Calculated properties

CaAlSbTe [P63mc], (10-10) surface by r²SCAN+rVV10 (remark: may be polar) → γ_surf 0.85 J/m^2
(100) C32 Co8 Cu1 Li7 O32 surface [P-43m, No. 215], nonmagnetic calculation by r²SCAN → γ_surf 0.19 J/m^2
(0001) Al2 Mg1 Se4 surface [R-3m, No. 166] by r²SCAN+rVV10 → γ_surf 0.12 J/m^2
(103) Hf1 Pb1 S3 surface [Pnma, No. 62] by r²SCAN → γ_surf 0.26 J/m^2
(001) La1 Ni2 Zn3 surface [Pnma, No. 62], nonmagnetic calculation by r²SCAN → γ_surf 1.11 J/m^2
(01-1) Al1 Cd15 P1 Te31 Zn16 surface [P1, No. 1] by r²SCAN → γ_surf 0.29 J/m^2
(210) cubic NaWO3 surface by GGA-PBEsol → γ_surf 1.46 J/m^2
(1-10) Mo1 O48 Te12 W3 surface [P-1, No. 2] by r²SCAN → γ_surf 1.25 J/m^2